First-principles data

Q: What does r2SCAN give for the (110) surface of Ti4AlSb (C2/m) (10.2 Å film)?
A: The electronic DOS in a window of about ±0.2 eV centered on the Fermi energy is 1.159 states/eV per atom.

Q: What does HSE06 give for the (100) surface of Mg8Bi (I4/mmm) (4.9 Å film) (remark: doubtful)?
A: The electronic DOS in a window of about ±0.2 eV centered on the Fermi energy is 0.583 states/eV per atom.

Q: What does HSE06 give for Se substituting for Te in CdAlBiTe (R3m) (1 in 7)?
A: The computed largest spacing between adjacent energy levels near the Fermi level is 0.588 eV and the computed energy gap between occupied and unoccupied states is 0.588 eV.

Q: What does PBEsol give for the Hf₃Ge₂ (101) surface (P4/mbm, tetragonal) (slab thickness = 4.9 Å)?
A: The electronic DOS in a window of about ±0.2 eV centered on the Fermi energy is 0.853 states/eV per atom.